Calculated properties

compound  space group  case  method  hole mass (harmonic mean over directions) [m_e]  energy relative to the R3 order with 100% unlike pairs [meV/atom]
ScGaAl2O6  R3  R3 order with 50% unlike pairs  PBEsol  2.198  7.469